Calculated properties

Crystal; Symmetry; Case; Method; Nearest S–C separation [angstrom]; Nearest S–Ti separation [angstrom]; Separation of the sulfur atom from the closest ideal S-neighboring carbon lattice site [angstrom]; Jump length of S [angstrom]
TiC; Fm-3m; S migration by the interstitial mechanism, at rest S takes a site of C and pushes that atom out, at the highest saddle for diffusion in three dimensions, S next to 2 C and 2 Ti; r²SCAN; 1.60; 2.07; 1.19; 1.17